DFT results

According to vdW-DF, ZnAl4 [Ccce, No. 68] (remark: doubtful: the k-mesh, or the interpolation on it, may be too coarse) has a density of states N(E) averaged over approximately EF ± 0.2 eV of 0.415 states/eV per atom. According to rSCAN, InSb [P-6m2] has a density of states N(E) averaged over approximately EF ± 0.2 eV of 0.495 states/eV per atom.